DFT results

HfZr3Sn4Se16, 2D sheet by DFT-PBE (remark: doubtful: it includes the strain energy of another functional's geometry) -> mixing energy relative to isostructural HfSnSe4 and ZrSnSe4 sheets -0.017 meV per atom